First-principles data

Ca₂Ge₃Ir₄Sc (P4̄m2) | r2SCAN | real part of the dielectric function at 633 nm 6.1 | Im(ε) at 633 nm 16
In₅La₆Sn (Cmmm) | r2SCAN | ρ × λ (worst axis) 38.1 ×10⁻¹⁶ Ω m²